Nb2S3 [P21/m] by PBEsol → atomic volume 17.3 Å³/atom
Fe2CoNi [Pmmm] by WC → average DOS within approximately ±0.4 eV of the Fermi level 1.295 states/eV per atom, spin polarization ratio near the Fermi energy -13.78 %, largest local spin magnetic moment μ_spin 2.436 μB
V2SnSb [Pmmm], 1 + 1 superlattice by r2SCAN-L (remark: doubtful: it includes the strain energy of another functional's geometry) → formation enthalpy -0.09 eV/atom
La4Zn2Al [R-3m] by HISS → calculated band-gap energy 0.00 eV
CrHfTaC3 [Imm2] by r2SCAN (remark: doubtful: it includes the strain energy of another functional's geometry) → formation enthalpy -0.58 eV/atom
Ti4Zn2ON [Amm2], 1 + 1 superlattice by PBEsol → formation enthalpy -1.33 eV/atom
SrAuSnPb [Amm2], 1 + 1 superlattice by PET-OMAD-S (machine-learned potential) → formation enthalpy -0.48 eV/atom
Mg2TiVIr2Zn2 [P-4m2], 1 + 1 superlattice by SG4 → average DOS within approximately ±0.4 eV of the Fermi level 0.603 states/eV per atom
HfVSe4 [P-3m1] by PBEsol → net magnetic moment μ 0.18 μ_B/atom
LaRhPdBiAs [P4/nmm] by r2SCAN → formation enthalpy -0.92 eV/atom
Fe4MnCoPt4Ni2 [P4mm], 1 + 1 superlattice by PBEsol → mass density 13.50 g/cm^3, average nearest-neighbor distance 2.564 angstrom, lattice parameter along the a axis 2.657 angstrom, cell length c 21.52 angstrom, average distance between Co and its 12 nearest neighbours 2.576 angstrom, average distance between Mn and its 12 nearest neighbours 2.616 angstrom
SnGeO4 [Cmmm], 1 + 1 superlattice by PBEsol → atomic volume 10.8 Å³/atom